formula & space group & case & theory & remark & result \\
\hline
HfN/Hf0.5Zr0.5O2/HfN capacitor (polar Pca2_1 (001) film, (110) electrodes, short-circuited) & - & tFE = 8 cation layers, ordered cations, B1-HfN strained to the FE lattice, abrupt monodomain model, P vs. cubic fluorite & r²SCAN+rVV10 & not checked against measurements & lower principal misfit strain in the electrode fitted to the film (+ tensile, − compressive) -5.1 %; algebraically larger principal strain of the electrode made commensurate with the film (compression negative) -3.4 % \\
amorphous InGaZnO4 & - & In atom (with a share of the trapped electrons; neighbours O at 2.16, 2.17, 2.24, 2.26 and 2.57 Å; nearest metal In at 2.80 Å; 1.91 Å from the defect) at an O vacancy with one H 2.3 Å away (charge -1; as H on metal; the missing O was bonded to 3 In and 1 Ga; the metals nearest to the vacant site are In at 1.9 Å, In at 1.9 Å, Ga at 2.1 Å, In at 2.6 Å and Ga at 3.6 Å) & LAK ΔSCF on r²SCAN geometries & not checked against measurements; a learned potential made the glass; it may ionize in a larger cell; metals trap two of the electrons, and in HSE06 such forms are almost never as stable as charge +1; without the cell's charged background, about 0.2 eV higher per unit of positive charge & In 3d core-level binding energy shift relative to the In average in the defect-free film -0.56 eV \\
calcium difluoride (CaF2) & Fm-3m, No. 225 & O-F pair (O_{F}–F_{i}), trigonal C_3v center, charge q = -1 & r²SCAN & - & O–F bond length at the defect 2.158 Å; net integrated spin magnetization 1 μ_B \\
θ-Al2O3 & C2/m & Hf on Al's site next to a vacancy of Al, in its lowest form at each charge & r²SCAN & the spin is unsure; its two charges lie on unlike sites or axes; not checked against measurements & transition level ε(-/0) measured from the VBM 0.72 eV; dε(0/-1)/dP, referenced to the VBM 6 meV/GPa; d(EC − ET)/dp, 0/-1 level 39 meV/GPa \\
reaction Ir(cod)(Cp)* → Ir(cod)* + (Cp)* on Ir(211) precovered with 5.5 H per nm² & - & 1.82 nm² cell, cod: 1,5-cyclooctadiene & RPBE//rev-vdW-DF2 & a lower path may have been missed & transition-state energy referenced to the vapor-phase reactant 0.32 eV \\
rutile stannic oxide & - & Sn-site In (InSn), charge 0, spin 1/2, about Cs symmetry, nucleus: Sn with 6 O at 2.06 to 2.08 Å, 3.69 Å from the atom with the most spin & DD-PBE0 on HSE06 geometries & - & spin density integrated over the atom's Voronoi cell 0.000 electrons \\
amorphous In-Ga-Zn oxide (In:Ga:Zn = 2:1:3) & - & O atom (bonded to 4 In; 3.93 Å from the defect) at an O vacancy with one H 2.6 Å away (charge -1; as H on metal; the missing O was bonded to 3 In and 1 Zn; the metals nearest to the vacant site are In at 1.8 Å, Zn at 2.3 Å, In at 2.3 Å, In at 2.6 Å and Zn at 2.8 Å) & r²SCAN & such values missed their lab check; a learned potential made the glass; it may ionize in a larger cell; metals trap two of the electrons, and in HSE06 such forms are almost never as stable as charge +1 & C_Q(¹⁷O) -2.38 MHz; asymmetry parameter η of the electric field gradient tensor 0.61 \\
IrAl & Pm-3m & Sc migration by the vacancy mechanism, on Al's site, paired with a vacancy of Al & r²SCAN & not checked against measurements; the ideal crystal is unstable in this method; activation energies built on it missed their lab check & migration barrier in all three dimensions 3.24 eV; maximum saddle-point energy of the dopant-moving jumps, with the lowest dopant–vacancy pair as zero 3.24 eV \\
C & Fd-3m & Mg on C's site next to S on C's site, in its lowest form at each charge & r²SCAN & - & P_min (q = +1, EF at VBM), lowest principal value of the elastic dipole tensor Pij (P > 0 for expansion) 16.9 eV; intermediate principal component of the defect elastic dipole in charge state +1, Fermi energy at the valence-band maximum, positive for a defect that expands the host 58.3 eV; largest principal elastic dipole component, q = +1, Fermi level referenced to and set at the VBM (positive sign for lattice dilation) 58.3 eV \\
aqueous Si-O scission with HF2⁻ as the etching species (Si(OH)3-OSi(OH)2F cluster for SiO2) & - & 3 additional explicit water molecules, 1 M etchant, associative mechanism & ωB97M-V/C-PCM//B3LYP-D4 & this method missed its lab check & G_rel of the reactant complex (RC) at 25 °C, with the infinitely separated reactants set to zero 1.2 kJ/mol; activation free energy from the separated reactants to the first transition state (Si–F bond formation) at 25 °C 40.9 kJ/mol; relative Gibbs energy of the intermediate adduct (25 °C, separated reactants taken as zero) 13.5 kJ/mol; relative Gibbs energy of TS2 (Si-O cleavage and H transfer, 25 °C, separated reactants = 0) 22.7 kJ/mol; Gibbs free energy change from the separated reactants to the product complex at 25 °C -2.4 kJ/mol \\
the aqueous cleavage of the Si-O bond of Si(OH)3-OSO2OH (a cluster model of SiO2 in sulfuric acid) by OH⁻ with N(CH3)4⁺ & - & 3 further explicit waters, etchant at 1 mol/L, its parts already together, associative path & B3LYP-D4/C-PCM & this method missed its lab check; rough, as its top isn't a saddle & increase in Gibbs energy at 25 °C across the pair of points setting the barrier in ωB97M-V 56.3 kJ/mol \\
zinc blende gallium(III) arsenide & F-43m, No. 216 & As-Ga pair (AsGa–GaAs), charge 0, atom: As with 1 Ga at 2.49 Å and 3 As at 2.49 Å, part of the defect & r²SCAN & - & ground-state partial charge on arsenic from Bader analysis -0.02 e; Δq_Bader(As) relative to the pristine bulk 0.65 e \\
rhombohedral Bi2Se3 & R-3m & interstitial Fe & r²SCAN+rVV10 with HSE06 band edges & a lower state may be missing; unreliable, as a larger cell changes the relaxation energy greatly; this method missed its lab check on levels & reorganisation energy λ for hole capture by a centre of charge +2 0.45 eV \\
V_O + N near the interface of a-HfO2 on a-In2O3 & - & d_int = 1.0 Å (in a-HfO2, from interface #1) & HSE & one site in one model; the defect moves or rebonds away from this site & total spin magnetic moment (q = +5) 0.00 μ_B; nearest-neighbor distance of the N atom, to O, charge state +5 1.228 Å; atomic charge of N in the intrinsic atomic orbital basis, charge state +5 0.36 e \\
second transition state in the aqueous cleavage of the Sn-O bond of Sn(CH3)(OH)2-OSn(OH)2CH3 (a cluster model of a tin-oxo resist) by HF2⁻ with NH4⁺ & - & 3 further explicit waters, etchant at 1 mol/L, its parts already together, a path on which the metal first binds the new group; at this point: Sn-F forms & B3LYP-D4/C-PCM & - & imaginary frequency magnitude 48 1/cm \\
niobium disilicide (NbSi2) & P6222, No. 180 & vacancy-mediated La diffusion, substitutional on the Si site, paired with V_Si & RPBE on r²SCAN geometries & the same calculation in r2SCAN missed its lab check & extrinsic diffusion activation energy (fixed vacancy concentration) -0.15 eV \\
monoclinic hafnium dioxide & - & S-Sc pair (SO–ScHf), q = 0, S = 1/2, 3-fold coordinated O site with a mean Hf–O distance of 2.08 Å, approximate C1 symmetry & HSE & this charge is never the stable one & total spin-up minus spin-down population of the Hf atoms 0.02 electrons; total spin-up minus spin-down population of the O atoms 0.43 electrons; total spin-up minus spin-down population of the S atoms 0.54 electrons; total spin-up minus spin-down population of the Sc atoms 0.02 electrons \\
diamond cubic elemental silicon & Fd-3m, No. 227 & interstitial C atom (C_{i}), spin magnetic moments of 1 and 0 μB in charge states +1 and 0, respectively & HSE & - & mass-weighted atomic displacement between the relaxed +1 and 0 charge states 0.89 amu^½ Å; max. atomic displacement, +1/0 0.08 Å \\
a Ge vacancy with added 3 H near the interface of pseudomorphic Si0.5Ge0.5 on Si(001) & - & 3.5 Å into the Si0.5Ge0.5 from interface 1 & HSE & one site in one model & total spin magnetic moment (q = 0) 1 μ_B; maximum Hirshfeld spin moment on a single atom (Ge), charge state 0 0.43 μ_B \\
the reaction 4 TiCpCl3(g) + SiHCl3(g) + H2(g) → TiSi(s) + 3 TiCl4(g) + 10 C2H2(g) + 3 HCl(g) & - & - & rev-vdW-DF2 & this method missed its lab check, putting depositions too far uphill & electronic reaction energy ΔEr 26.73 eV; thermodynamic driving force as ΔG of reaction at 200 °C, each gas at 1 bar 17.88 eV; thermodynamic driving force as ΔG of reaction at 300 °C, each gas at 1 bar 16.25 eV; thermodynamic driving force as ΔG of reaction at 400 °C, each gas at 1 bar 14.62 eV \\
isolated Co(ads) at step B (triangular microfacet) of Au(111) & - & - & transition-state theory on PBEsol with r²SCAN+rVV10's prefactor & the same calculation in r2SCAN+rVV10 missed its lab check on barriers & per-path rate constant for interlayer hopping down the step at 25 °C 2900 s⁻¹; per-path rate constant for interlayer hopping down the step at 100 °C 190000 s⁻¹; per-path rate constant for interlayer hopping down the step at 250 °C 2.2e+07 s⁻¹; per-path rate constant for interlayer hopping down the step at 400 °C 3.1e+08 s⁻¹ \\
vitreous GeSe & - & reaction Ge-Se + HF → Ge-F + H-Se of one molecule with one Ge-Se bond, cleavage of one 2.37 Å bond selected for a low-lying TS, attacked Ge coordinated to 2 Se and 2 Ge, departing Se to 2 Ge, bond angle 113° at that Se & r²SCAN+rVV10 & a learned potential made the glass & zero-point energy correction to the pre-reaction complex energy (relative to the free gas and the empty glass) 0.04 eV \\
copper dialuminide (CuAl2) & I4/mcm, No. 140 & interstitial C paired with interstitial F, θ phase, 96-atom host supercell & RPBE on rescaled r²SCAN geometries & not checked against measurements; the interaction reaches far, so further shells and periodic images may matter; only an order of magnitude, with no vibrational entropy & log10 of the equilibrium association constant K = [XY]/([X][Y]) in dilute solution at 100 °C (pair and free-solute concentrations per host atom) 3.7; log10 of the equilibrium association constant K = [XY]/([X][Y]) in dilute solution at 400 °C (pair and free-solute concentrations per host atom) 2.5 \\
Al2O3 on Al0.25Ga0.75N(0001) & - & O atom (bonded to 2 Al at 1.82 to 1.86 Å and 1 Ga at 2.06 Å; 2.8 Å from the defect's centre; 0.8 Å into the amorphous Al2O3 from the interface at the Ga face (0001) of Al0.25Ga0.75N) at an N vacancy with added F (charge 0; 0.6 Å into the Al0.25Ga0.75N from the interface at the Ga face (0001) of Al0.25Ga0.75N) in a stack & r²SCAN ΔSCF on HSE06 geometries & atoms' shifts narrowly missed their lab check; one small model of the interface; the glass has partly ordered & O 1s XPS peak shift toward higher binding energy from the average position inside the amorphous Al2O3 before the defect is introduced -0.24 eV \\
nickel monoaluminide (NiAl) & Pm-3m, No. 221 & vacancy-mediated Re diffusion, substitutional on the Al site, paired with V_Al & optB86b-vdW on r²SCAN geometries & not checked against measurements; in the lowest pair an atom of Ni has filled the Al vacancy and left its own site empty & binding energy of the solute–vacancy pair (positive values mean binding) 0.32 eV \\
reaction [Sn(C2O4)(OH)2(H2O)2](aq) ⇌ [Sn(C2O4)(OH)3(H2O)]⁻(aq) + H⁺(aq) & - & ligand, in any protonation state: oxalate & ωB97M-V/SMD//B3LYP-D4 with 12 explicit outer waters plus a DLPNO-CCSD(T) correction found without them & the same calculation in ωB97M-V/SMD missed its lab check; the method's mean absolute error on like measurements is 1.9 log units & acid ionization constant (pK_a) at 25 °C 1.5 \\
amorphous oxide with a metal composition of In:Ga:Zn = 2:1:1 & - & O atom (neighbours Ga at 1.83 Å (which has 4 O), In at 2.10 Å (2 O), In at 2.12 Å (6 O); 3.21 Å from the defect) at an O vacancy holding one H (charge 0; as H on metal; the missing O was bonded to 1 In, 1 Ga and 1 Zn; nearest metals Ga at 1.7 Å, Zn at 1.9 Å, In at 2.5 Å, In at 3.7 Å and In at 3.9 Å) & r²SCAN & not checked against measurements; a learned potential made the glass; it may ionize in a larger cell; this form is never the stable one in HSE06 & isotropic component of the ¹⁷O hyperfine tensor -51.5 MHz; ¹⁷O hyperfine coupling Axx (smallest-magnitude principal value) -43.2 MHz; intermediate-magnitude principal value of the ¹⁷O hyperfine tensor -43.9 MHz; largest-magnitude ¹⁷O A-tensor principal component -67.4 MHz \\
OH-terminated amorphous SiO2 (4.1 OH nm⁻²) & - & band of the antisymmetric C-H stretch of CH3 bonded to N (the higher in wavenumber of 2 such; 2 modes per cell) at the reacting site before the step O-H* + (O)2Hf(C5H5)(NMe2)* → (O)3Hf(C5H5)* + HNMe2 (earlier: HfCp(NMe2)3 binds at O-H and loses NMe2 as HNMe2, then the grafted group loses NMe2 as HNMe2 to another O-H), slab model with a cell area of 1.5 nm² & rev-vdW-DF2 & such values missed their lab check in r2SCAN+rVV10; one small patch, and a learned potential made the glass & ω_harm (intensity-weighted mean) 2987 1/cm \\
HfZrO4 & Pc & W on Hf's site next to interstitial H, net spin 1 μB at charge 0 and 2 μB at charge -1, in a metastable form at charge -1 & HSE06 + one-dimensional multiphonon theory & the carrier changes its orbital on the way; from an extrapolated curve; such values missed their lab check badly, and real capture can be far faster & electron trapping cross-section at 300 K, direct multiphonon mechanism, trap charge 0 before capture 6.3e-15 cm²; electron trapping cross-section at 150 K, direct multiphonon mechanism, trap charge 0 before capture 6.5e-15 cm²; electron trapping cross-section at 450 K, direct multiphonon mechanism, trap charge 0 before capture 6.1e-15 cm²; direct multiphonon electron capture coefficient at 300 K for the defect in charge state 0 5.5e-08 cm³/s; activation energy of the electron capture cross-section near 300 K, charge state 0 0.00 eV \\
h-boron nitride & - & O-O pair (ON–ON), at the measured lattice, charge -1, spin 1/2, about C1 symmetry, nucleus: B with 3 N at 1.44 to 1.48 Å, 3.47 Å from the atom with the most spin & HSE & - & CQ(¹¹B) 3.43 MHz; ηQ 0.15; spin density integrated over the atom's Voronoi cell 0.033 electrons; site-projected net spin of s character (PAW sphere) 0.002 electrons; p contribution to the site's PAW-sphere spin magnetisation 0.019 electrons \\
amorphous In-Ga-Zn oxide (In:Ga:Zn = 2:3:1) & - & O atom (bonded to 3 In and 1 Zn; 3.60 Å from the defect) at an O vacancy (charge +2; the missing O was bonded to 2 In and 2 Ga; nearest metals Ga at 2.2 Å, In at 2.4 Å, In at 2.5 Å, Ga at 3.0 Å and Ga at 3.3 Å) & LAK on r²SCAN geometries & such values missed their lab check; a learned potential made the glass & C_Q(¹⁷O) 2.13 MHz \\
elementary step NH3* → NH2* + H* on Rh(211) precovered with 1.7 cyclopentadienyl groups per nm² & - & periodic surface cell of 1.78 square nanometres & r²SCAN+rVV10//rev-vdW-DF2 & the same calculation in rev-vdW-DF2 missed its lab check on clean surfaces' barriers; the search may have missed a lower arrangement of the layer; the slab's lower magnetic state isn't used & forward activation barrier from the adsorbed reactant 0.81 eV; reverse activation barrier from the separately adsorbed products 1.40 eV \\